Simulation summary

reaction 5 TiCl4(g) + 16 Si2Cl6(g) → Ti5Si3(s) + 29 SiCl4(g) / CCSD(T) with measured sublimation enthalpies and rev-vdW-DF2's formation energy of the solid / change in enthalpy on reaction, ΔH, at 298 K -3.37 eV
reaction MoO2Cl2(g) + 9 SiH2I2(g) → MoSi2(s) + 2 SiI3OH(g) + 4 SiHI3(g) + SiCl2(g) + 6 H2(g) / ωB97M(2) with measured sublimation enthalpies and rev-vdW-DF2's formation energy of the solid (remark: the same calculation in ωB97M-V missed its lab check) / change in enthalpy on reaction, ΔH, at 298 K -3.79 eV
reaction Rh(C2H4)2(acac)(g) + 7 NH3(g) → Rh(s) + 7 HCN(g) + 2 CO(g) + 29/2 H2(g), acac: acetylacetonate / ωB97M(2) with measured sublimation enthalpies (remark: the same calculation in ωB97M-V missed its lab check) / change in enthalpy on reaction, ΔH, at 298 K 13.78 eV
Mo(C6H6)2 (g) + 10 O3 (g) = Mo (s) + 12 CO2 (g) + 6 H2O (g) / ωB97M-V with measured sublimation enthalpies (remark: this method missed its lab check) / change in enthalpy on reaction, ΔH, at 298 K -85.27 eV
the reaction CoH(PF3)4(g) + 7/6 (CH3)2NNH2(g) → Co(s) + 4 PF3(g) + HCN(g) + 4/3 CH4(g) + 4/3 NH3(g) / ωB97M(2) with measured sublimation enthalpies (remark: the same calculation in ωB97M-V missed its lab check) / change in enthalpy on reaction, ΔH, at 298 K 2.81 eV
the reaction Co(acac)2(g) + 2 SiH2I2(g) → CoSi2(s) + 3/2 CH3CCC(CH3)O(g) + 5/2 CO(g) + 5/2 H2(g) + 4 HI(g), acac: acetylacetonate / ωB97M(2) with measured sublimation enthalpies and rev-vdW-DF2's formation energy of the solid (remark: the same calculation in ωB97M-V missed its lab check) / change in enthalpy on reaction, ΔH, at 298 K 6.47 eV
reaction 1/2 [Cu(iPr-amd)]2(g) + 1/2 AlCl3(g) → Cu(s) + 1/2 AlCl(g) + CH3CH(CH3)NC(CH3)NC(CH3)CH3(g) + HCl(g), iPr-amd: N,N'-diisopropylacetamidinate / ωB97M-V with measured sublimation enthalpies (remark: this method missed its lab check) / change in enthalpy on reaction, ΔH, at 298 K 2.22 eV
reaction Ti(C6H6)2(g) + 9 AlH(CH3)2(g) → Al3Ti(cr) + 6 Al(CH3)3(g) + 2 C6H6(g) + 9/2 H2(g) / CCSD(T) with measured sublimation enthalpies and rev-vdW-DF2's formation energy of the solid / change in enthalpy on reaction, ΔH, at 298 K -5.33 eV